DFT results

- orthorhombic Cd$_3$STe$_2$ (Imm2): r²SCAN+rVV10 volume 31.1 Å^3/atom